| Compound | Space group | Functional | Bulk modulus [GPa] |
|---|---|---|---|
| tetragonal CaAuSi (calcium gold silicide) | P4/nmm | HSE06 | 64 |
| monoclinic RbKNa4H6 (rubidium potassium sodium hydride) | C2/m | MACE-MPA-0 (machine-learned potential) | 16 |
| monoclinic intermetallic MoNi2 | C2/c | MACE-MPA-0 (machine-learned potential) | 238 |
| trigonal LiYTe2 (lithium yttrium telluride) | P-3m1 | SG4 | 35 |
| orthorhombic intermetallic NiAu2Zn | Pmmm | MACE-MPA-0 (machine-learned potential) | 131 |
| triclinic Sb2OSeS | P1 | PBEsol | 26 |
| tetragonal intermetallic W2Ni | I4/mcm | MACE-MPA-0 (machine-learned potential) | 258 |
| monoclinic Sn2Ge2SSe3 | Pm | rVV10 | 29 |